Q: What does hybrid DFT (HSE06) give for LiNbO2 (P63/mmc) (-2.4% uniaxial strain along [11-20])?
A: The calculated smallest direct gap is 2.300 eV, the hole mass (harmonic mean over directions) is 0.659 m_e, the energy relative to the unstrained cell is 8.014 meV/atom and the uniaxial stress, positive in tension is -11.13 GPa.

Task: estimate the DFT (r2SCAN) result for Bi2Te3 (Fdd2).
Answer: calculated smallest direct gap 0.571 eV
When Bi2Te3 (R-3m) is measured, the smallest direct gap is 0.18 eV.